| formula | system | method | remark | stable charge state across the Si$_{0.5}$Ge$_{0.5}$ band gap [e] |
|---|---|---|---|---|
| O vacancy near the SiO$_2$/strained-Si$_{0.5}$Ge$_{0.5}$(001) interface, strain set by Si | at a depth of 4.2 Å in amorphous SiO$_2$ from interface 1, 2-fold coordinated by Si | HSE06 | one site in one model; shallow levels aren't counted | 0.00 |
| P on Si's site with added H near the interface of pseudomorphic Si0.5Ge0.5 on Si(001) | 3.4 Å from interface 1 on the Si side | TASK | one site in one model; shallow levels aren't counted; the passivant doesn't stay bonded at the defect; its depth differs with its charge | 0.00 |